First-principles data

r2SCAN+rVV10 gives a surface In atom (bonded to 5 O, and to Cl of the adsorbate; 1.2 Å below the adsorbate-free surface's top heavy atom) beside intact adsorbed TaCl5 on amorphous InGaZnO4 with 6.9 OH per nm² (coverage 0.86 per nm²) (remark: one small patch, and a learned potential made the glass; the surface is metastable, as it has a lower form; at best metastable, as a reacted form is lower; a bond of the surface opens) an In-O bond length (min) of 2.04 Å, an In-O bond length (max) of 2.26 Å and a surface–adsorbate In–Cl bond length of 2.59 Å.

r2SCAN+rVV10 predicts that a surface In atom (bonded to 5 O; 1.5 Å below the adsorbate-free surface's top heavy atom) beside the adsorbed product of the step O-H* + Hf(NMe2)4 → O-Hf(NMe2)3* + HNMe2 on (111) facet of In₂O₃ in the bixbyite structure, hydroxylated to 3.4 bridging OH per nm² (surface coverage 0.56 nm⁻²) (remark: the product may have lower forms) has an In-O bond length (min) of 2.09 Å and an In-O bond length (max) of 2.28 Å.